crystal, space group, case, method, remark, quadrupole coupling eQVzz/h of ¹⁴N [MHz], net spin on the atom (in its Voronoi cell) [electrons]
β-Si3N4, "P6_3/m, #176", "N-site vacancy paired with a substitutional B impurity at the Si site (V(N)–B(Si)), charge +1, spin 1/2, on the N site with 3 Si at a mean 1.73 Å, about Cs symmetry, nucleus: N with 3 Si at 1.70 to 1.75 Å, 1.7 Å from the atom with the most spin, mean of 2 alike", r2SCAN on HSE06 geometries, this charge is never the stable one, -2.21, 0.036